Simulation summary

crystal; symmetry; case; functional; remark; result; measured
ZrSnSe3Te; P3m1; In substituting for Sn, 1 in 4; PBE+D3(BJ); -; DOS within ~0.4 eV of EF 0.280 states/eV per atom; -
ScAlCl₆; #148; -; GGA-PBE; -; "a 6.231 Å; cell length c 16.65 Å"; -
4H-ZnS; #186; (112̄0) surface, 9.6 Å thick film; HSE06@PBE; -; calculated Eg^dir 3.590 eV; bulk ZnS (4H, P63mc): band gap 3.85 eV
MnCoPtNi; Pmm2; (110) surface, 8.5 Å film; GGA-PBEsol; -; "DOS within ~0.2 eV of EF 1.135 states/eV per atom; spin polarization P close to the Fermi level -36.22 %; maximum atom-resolved spin moment 3.680 μ_B"; -
ordered Si₂.₅Ge₀.₅C₂; #119; phosphorus-on-carbon substitution (P_C) (site 1 of 2), P doping level: 25%; revTPSS; -; DOS within ~0.4 eV of EF 0.110 states/eV per atom; -
c-Si; -; -; WC; -; calculated E_gap 0.5 eV; band gap 1.12 eV (diamond structure)
ordered Sn₀.₅Ge₀.₅N; #46; (010) surface, 11.5 Å thick film; r²SCAN+rVV10; -; electron affinity χ 3.7 eV; -
Ir₄Pt; #87; (110) surface, 4.3 Å thick film; GGA-PBEsol; -; WF 5.3 eV; -
InGa₂Sb₃; #8; (010) surface, 20.2 Å thick film; GGA-PBEsol; -; calculated Eg^dir 0.408 eV; -
ordered Ge₀.₅Si₀.₅O₂; #109; (110) surface, 6.5 Å thick film; GGA-PBEsol; -; E_surf 1.1 J/m²; -
ordered W₀.₇₅Mo₀.₂₅O₃; #8; nitrogen-on-oxygen substitution (N_O) (site 6 of 7), N doping level: 8.33%; r²SCAN; -; M_tot per cell 1 μ_B; -
Hf2VTiSi4; Pm; -; r²SCAN; -; DOS within ~0.4 eV of EF 0.426 states/eV per atom; -
MnAlGe; -; (100)-oriented film, approx. thickness 10 Å, Na instead of the outermost Mn; r²SCAN; -; WF 2.1 eV; -
La₃Al₃N₂O₆; #8; neutral aluminum vacancy (V_Al) (3-fold site), 28-atom host supercell, chemical potentials taken from the elemental phases; r²SCAN; doubtful: it includes the strain energy of another functional's geometry; defect formation energy 8.7 eV; -
TiTaAl₄; #38; neutral titanium vacancy (V_Ti), 36-atom host supercell, chemical potentials taken from the elemental phases; PET-MAD-S 1.6 (machine-learned potential); -; defect formation energy 2.1 eV; -
low quartz (SiO₂); -; -; GGA-PBE; -; "mean high-frequency relative permittivity 2.418; n_avg (long-wavelength limit, mean over directions) 1.555; birefringence n∥ − n⊥ relative to the optic axis 0.009"; electronic permittivity 2.4 (α-quartz), refractive index 1.544 (quartz, optical frequencies), size of the birefringence 0.009 (quartz, amethyst quartz)